Computed values

In experiments on AlBr3 (P21/c), the formation enthalpy is -511.3 kJ/mol (monoclinic, 298 K). According to PET-MAD (a learned potential that was trained on r²SCAN), at its own relaxed structure and not DFT's, AlBr3 (P21/c) has a formation enthalpy of -1.3 eV/atom.